Computed values

Formula & Symmetry & System & Method & Remark & Substitution energy [eV] \\
\hline
B2 Ba1 O6 V1 & R$\bar{3}$ & point defect Be$_{B}$, 1 of 8 replaced & r2SCAN meta-GGA & - & 0.8 \\
Cr3Si-type Mo$_3$Al & - & point defect W$_{Al}$, 1 of 8 replaced & r2SCAN meta-GGA & - & 1.9 \\
beta-Lu$_2$Si$_2$O$_7$ & - & point defect Rh$_{Si}$, 1 of 6 replaced & HSE06 hybrid DFT & - & 9.2 \\
intermetallic CrRu$_3$ & P$\bar{6}$m2 & point defect Mo$_{Cr}$, 1 of 9 replaced & r2SCAN+rVV10 & - & -0.3 \\
Ti2TaW2N5 & P3m1 & S substituting for N (next to 3 Ta and 3 Ti), 1 in 20 & PET-MAD-S 1.6 (machine-learned potential) & - & 2.5 \\
ilmenite-type ZnGeO3 & R-3 & Au substituting for Zn, 1 in 8 & SCAN & doubtful: it includes the strain energy of another functional's geometry & 5.5 \\
strontium calcium mercury phosphide (SrCaHgP$_2$) & Cmc2$_1$ & point defect Y$_{Sr}$, 1 of 6 replaced & r2SCAN meta-GGA & - & 0.8 \\
Sc3Te4 & Cmmm & V substituting for Sc (site 1 of 2), 1 in 12 & GGA-PBEsol & - & 2.6 \\
F1 P1 Rh1 Sr1 & P4/nmm & point defect S$_{P}$, 1 of 8 replaced & MACE-MPA-0 (machine-learned potential) & - & -0.2 \\
strontium titanium osmium oxide (Sr$_2$TiOsO$_6$) & Fm$\bar{3}$m & point defect F$_{O}$, 1 of 18 replaced & GGA-PBEsol & - & -0.1 \\
Bi2 O9 Si3 & P6$_3$/m & point defect S$_{O}$ (next to 2 Si), 1 of 18 replaced & revTPSS & doubtful: it includes the strain energy of another functional's geometry & 3.8 \\
cadmium tin zinc telluride (CdSnZn$_2$Te$_4$) & I$\bar{4}$ & point defect Sb$_{Cd}$, 1 of 4 replaced & r2SCAN meta-GGA & doubtful & 2.3 \\
mercury zinc telluride (Hg$_3$Zn$_4$Te$_7$) & P1 & point defect Al$_{Hg}$ (site 1 of 3), 1 of 6 replaced & HSE06 hybrid DFT & doubtful: it includes the strain energy of another functional's geometry & 0.4 \\
intermetallic Au$_2$InSn$_3$ & P$\bar{6}$m2 & point defect Al$_{Sn}$ (site 4 of 4), 1 of 18 replaced & PET-OMat-S (machine-learned potential) & - & -0.1 \\
kesterite Cu$_2$ZnGeTe$_4$ & - & point defect Al$_{Ge}$, 1 of 5 replaced & GGA-PBEsol & doubtful & -0.9 \\
YSc2GaN4 & Pm & Ti substituting for Sc (site 2 of 2), 1 in 8 & r2SCAN+rVV10 & - & 1.1 \\